Sc6MgCu5 in Cmmm; DFT-r2SCAN; field gradient Vzz (Mg): -0.47 ×10²¹ V/m²; field gradient's asymmetry (Mg): 0.92; quadrupole coupling size (Mg): 2.28 MHz; highest NQR line (Mg): 0.611 MHz